[r²SCAN shifted to the HSE06 gap] Cs2Pb2Si2O7 in P-3m1: direct absorption onset at α = 1 μm⁻¹ = 4.50 eV, computed energy difference ΔE (absorption onset minus band gap) = 0.05 eV, direct absorption onset at α = 10 μm⁻¹ = 4.61 eV, α_dir(589 nm) = 0.00 per μm, maximum theoretical PV efficiency for a 0.5-micrometer-thick absorber (direct absorption only) = 0.0 %